Computed values

[r2SCAN meta-GGA] Mg2Au2Ag3 (C2/m), (100) surface, 4.4 Å film: vacuum work function = 3.77 eV
[r2SCAN meta-GGA] Ti3TaW4 intermetallic (#35), (100) slab, 4.7 Å film: vacuum work function = 3.65 eV
[r2SCAN meta-GGA] Fe4Pd4Ni5 intermetallic, (100)-cut slab, about 9 Å thick (on the ordered crystal's own axes), with Co for the outermost Fe: vacuum work function = 4.59 eV
[MS1] nickel tin antimonide (Ni2SnSb) (#59), (001) slab, 13.5 Å film: vacuum work function = 4.40 eV
[DFT-LDA] zirconium nickel silicide (ZrNiSi2) (#63), (001) slab, 7.6 Å film: vacuum work function = 4.56 eV
[DFT (PBEsol)] Pt2Au (I4/mmm), (110) surface, 5.9 Å film: vacuum work function = 5.72 eV
[HSE06 hybrid DFT] scandium carbide (Sc2C) (#164), (11-20) slab, 6.6 Å film: vacuum work function = 2.96 eV
[r2SCAN+SOC] Nb5W3 intermetallic (#123), (110) slab, 9.1 Å film: vacuum work function = 4.59 eV
[DFT (PBEsol)] hcp Au(11-20) surface, 4.3 Å film (remark: doubtful: the k-mesh, or the interpolation on it, may be too coarse): vacuum work function = 5.31 eV [measured: Au (phase not stated): work function = 5.1 eV (typical value, very clean surface)]
[r2SCAN meta-GGA] TaMo3 intermetallic (#129), (001) slab, 12.7 Å film: vacuum work function = 3.90 eV
[HSE06 hybrid DFT] CaLa4Au5, (110) film, about 10 Å thick ({110} on the underlying cubic axes), with Y for the outermost Ca (remark: doubtful: this k-mesh is coarse for a metal): vacuum work function = 2.92 eV
[optPBE-vdW] SrPd2Al intermetallic (#166), (10-10) slab, 10.0 Å film: vacuum work function = 3.58 eV
[DFT-LDA] ScHfAg, (001) film, about 12 Å thick ({001} on the underlying tetragonal axes), with Y for the outermost Sc: vacuum work function = 3.06 eV
[HSE06 hybrid DFT] manganese phosphide (Mn3P) (#63), (001) slab, 3.4 Å film (remark: not the ground state): vacuum work function = 3.57 eV
[DFT-LDA] AuCu2In4 intermetallic, (100)-cut slab, about 11 Å thick (on the ordered crystal's own axes), with Sn for the outermost In: vacuum work function = 4.63 eV
[r2SCAN meta-GGA] titanium gallium nitride (Ti6GaN) (#148), (11-20) slab, 11.5 Å film: vacuum work function = 3.71 eV